Calculated properties

formula  symmetry  system  functional  remark  net spin moment [Bohr magnetons per atom]
NaOsOCl4  C2/m, #12  freestanding sheet, 2L  v2-sregTM  doubtful  0.1
Fe3Pt2Ni(100) surface  C2/m, #12  slab thickness = 12.8 Å  PBEsol  -  1.6